Calculated properties

crystal; symmetry; case; theory; conduction band minimum below the vacuum level [eV]
Hg2ZnTe3; Imm2; (010) surface plane, 13.8 Å film; PBE; 4.5